Compound	Space group	Case	Method	Remark	Result
HfSSe	P3m1	-3.6% biaxial strain in the (0001) plane	rev-vdW-DF2	without LO-TO splitting	highest zone-center phonon 318 cm-1
AlNi2	P-3m1	-	SevenNet-0 (machine-learned potential)	-	volume 12 Å³/atom